First-principles data

crystal, symmetry, system, theory, result
GeO₁₈Ta₂Zr₆, "P2₁, No. 4", -, r2SCAN meta-GGA, net magnetic moment μ 0.0 μ_B/atom
Al₅O₁₂Rh₃, "R3, No. 146", -, HSE06 hybrid DFT, calculated VBM–CBM gap 3.8 eV
CuN₂O₆(112) slab, "P4₁2₁2, No. 92", -, r2SCAN+U+rVV10, surface energy per unit area 0.1 J/m²
CaSb₂Te₄, "R-3m, No. 166", -, r2SCAN+rVV10, shear elastic modulus 20 GPa; elastic modulus (E) 50 GPa
FeLaMgO₆Sr, "R3, No. 146", -, r2SCAN+rVV10, ρ 5.91 g/cm^3; energy relative to competing phases -46 meV per atom; E_coh 5.79 eV per atom
GeS₂, "Fdd2, No. 43", gallium-for-germanium substitution, "derived from HSE06, and from the study of a defect (r2SCAN, against HSE06's band edges, with one trapped carrier's self-interaction removed)", distance from the dopant's acceptor transition level to the nearer of the VBM and CBM 1.15 eV
CMgNRe, "P6₃mc, No. 186", -, r2SCAN+rVV10, shear elastic modulus 193 GPa; elastic modulus (E) 466 GPa
TiFeCo2, P4/mmm, (104) surface, r2SCAN meta-GGA, surface energy per unit area 2.5 J/m²